* PbCaF4 (space group P4/mmm): GGA-PBEsol Debye temperature from elastic wave velocities 308.8 K